{"formula": "AgCuZnSiTe2Se2", "sg": "P1", "xc": "PBEsol", "hole effective mass mh* harmonically averaged over directions [m₀]": 0.220, "Hill shear modulus [GPa]": 22.42, "polycrystalline Young's modulus (Hill) [GPa]": 59.78, "ω_max(Γ) of the simulation cell [cm⁻¹]": 360.4, "excess enthalpy over a mechanical mixture of I-4 AgCuZnSiSe4 and I-4 AgCuZnSiTe4 [meV per atom]": 10.51, "VRH Poisson's ratio": 0.333}
{"formula": "Al2In3As4Sb", "sg": "Imm2, no. 44", "xc": "r²SCAN+D3(BJ)", "hole effective mass mh* harmonically averaged over directions [m₀]": 0.139}